| compound | case | method | remark | molecular E<sub>ads</sub>, negative for exothermic adsorption [eV] |
|---|---|---|---|---|
| OH-terminated amorphous SiO<sub>2</sub> (4.1 OH nm⁻²) | MoCl5 adsorbed on a full inhibitor layer of dichlorodimethylsilane (bound by SiMe2Cl2 + H* → SiC2H6Cl* + HCl; 2.8 per nm²), less one molecule per cell,, 1.45 nm² cell | rev-vdW-DF2//r2SCAN+rVV10 | not checked against measurements; one patch of a glass that a learned potential made; the slab has a lower form | -0.58 |